When CuAu-type InGaP2 is calculated with hybrid DFT (HSE06), the theoretical band gap is 1.76 eV. In the lab, InGaP2 (phase not stated) shows a band gap of 1.8 eV.